Calculated properties

We ran MACE-MPA-0 (machine-learned potential) on WCo2Ni intermetallic (#123) and found that its E_form is -0.03 eV atom⁻¹.
When the indium tungsten oxide In6WO12 (#148) ((0001) biaxial strain, ε = -3%) is calculated with HSE, the calculated band gap is 3.84 eV.